DFT results

| Compound | Space group | Theory | Result | observed |
|---|---|---|---|---|
| BeAg₁₁Mg₄ | Amm2, No. 38 | r²SCAN | density 7.88 g/cm³; energy above competing phases 58 meV/atom; cohesive energy 2.71 eV/atom; states at Fermi level 0.25 per eV per atom | - |
| Tl₂Ge₂O₇ | Fd-3m, No. 227 | r²SCAN | density 9.07 g/cm³; energy above competing phases -5 meV/atom; cohesive energy 4.24 eV/atom | - |
| Nd3Ni7B2 | P63/mmc | r²SCAN | density 8.67 g/cm³; energy above competing phases 18 meV/atom; states at Fermi level 0.45 per eV per atom | - |
| Mg(OH)Br (hydroxymagnesium bromide) | P3m1, No. 156 | r²SCAN | density 3.52 g/cm³; energy above competing phases 72 meV/atom; cohesive energy 3.83 eV/atom | - |
| bixbyite In2O3 | Ia-3 | r²SCAN | density 7.04 g/cm³; energy above competing phases -516 meV/atom; cohesive energy 4.50 eV/atom | density = 7.18 g/cm³ (bcc), cohesive energy = 4.46 eV per atom (heats of formation) |
| AlZn₆Mg₈CuSe₁₆ | I-42m, No. 121 | r²SCAN | density 4.13 g/cm³; cohesive energy 3.32 eV/atom | - |
| Sc₄Ca₃O₉ | C2/m, No. 12 | r²SCAN | density 3.80 g/cm³; energy above competing phases 29 meV/atom; cohesive energy 6.60 eV/atom | - |
| Mo₂Ba₃O₉ | R-3c, No. 167 | r²SCAN | density 6.02 g/cm³; energy above competing phases 8 meV/atom; cohesive energy 5.86 eV/atom | - |
| Ir₄TiHfSc₂ | I4/mmm, No. 139 | r²SCAN | density 13.73 g/cm³; energy above competing phases 71 meV/atom; cohesive energy 6.95 eV/atom; states at Fermi level 0.67 per eV per atom | - |
| Cu₂CaNa₂GeSiSe₆ | P1, No. 1 | r2SCAN+rVV10 | density 4.25 g/cm³; cohesive energy 3.78 eV/atom | - |
| Mg₂Tl₂S₃ | R-3m, No. 166 | PBEsol | density 5.81 g/cm³; energy above competing phases 28 meV/atom | - |
| TcSn₄Hg₃Ag₇LiTe₈Se₈ | P1, No. 1 | r2SCAN+rVV10 | density 6.22 g/cm³; energy above competing phases 126 meV/atom; cohesive energy 2.95 eV/atom | - |